Formula & Space group & Functional & Bulk elastic modulus [GPa] \\
\hline
Pt2CoCu9 & P4/mmm & MACE-MPA-0 (machine-learned potential) & 150 \\